First-principles data

Sc2CuAgSn2S6 (Cm, monoclinic) (-1% uniaxial strain along [100]) was studied in PBEsol, where its volume per atom equals 20 A^3/atom.